First-principles data

We ran DFT (r2SCAN) on La2Ni4P3 (space group I-4m2, #119) and found that its mean La Bader volume is 19.5 Å³, its mean Ni Bader volume is 14.0 Å³ and its mean P Bader volume is 17.4 Å³.
When N12Rb2Zn (space group Pca2_1, #29) is calculated with DFT (r2SCAN), the mean Rb Bader volume is 27.3 Å³, the mean Zn Bader volume is 11.0 Å³ and the mean N Bader volume is 15.2 Å³.
When GePuS3Tl (space group P2_1/m, #11) is calculated with r2SCAN+rVV10, the mean Tl Bader volume is 30.6 Å³, the mean Pu Bader volume is 20.3 Å³, the mean Ge Bader volume is 17.9 Å³ and the mean S Bader volume is 29.3 Å³.
When K2O6PV (space group P2_1/c, #14) is calculated with DFT (r2SCAN), the mean K Bader volume is 20.5 Å³, the mean V Bader volume is 7.3 Å³, the mean P Bader volume is 2.9 Å³ and the mean O Bader volume is 17.9 Å³.
We ran DFT (r2SCAN) on CLa4OS2 (space group P2/m, #10) and found that its mean La Bader volume is 21.9 Å³, its mean C Bader volume is 20.4 Å³, its mean O Bader volume is 15.7 Å³ and its mean S Bader volume is 27.2 Å³.
When lithium tetrathiophosphate (space group Pmn2_1, #31) is calculated with DFT (r2SCAN), the mean Li Bader volume is 3.7 Å³, the mean P Bader volume is 10.3 Å³ and the mean S Bader volume is 34.0 Å³.
When HfCu2Ga2 (space group P4/nmm) is calculated with DFT (r2SCAN), the mean Hf Bader volume is 15.4 Å³, the mean Cu Bader volume is 14.6 Å³ and the mean Ga Bader volume is 15.4 Å³.
When Au3BiSi (space group Pmn2_1, #31) is calculated with DFT (r2SCAN), the mean Au Bader volume is 23.6 Å³, the mean Si Bader volume is 12.7 Å³ and the mean Bi Bader volume is 25.1 Å³.
We ran r2SCAN+rVV10 on BaBr6CaSn (space group P4_2nm, #102) and found that its mean Ba Bader volume is 28.5 Å³, its mean Ca Bader volume is 14.0 Å³, its mean Sn Bader volume is 23.9 Å³ and its mean Br Bader volume is 43.9 Å³.
We ran DFT (r2SCAN) on Al9Ca2Rh3 (space group Cmcm, #63) and found that its mean Ca Bader volume is 13.1 Å³, its mean Rh Bader volume is 35.0 Å³ and its mean Al Bader volume is 11.6 Å³.
When Ge4La2NiPd (space group Amm2, #38) is calculated with DFT (r2SCAN), the mean La Bader volume is 22.1 Å³, the mean Ni Bader volume is 14.7 Å³, the mean Pd Bader volume is 20.0 Å³ and the mean Ge Bader volume is 20.8 Å³.
We ran r2SCAN+U on orthorhombic AlFeO3 and found that its mean Fe Bader volume is 7.7 Å³, its mean Al Bader volume is 3.4 Å³ and its mean O Bader volume is 12.8 Å³.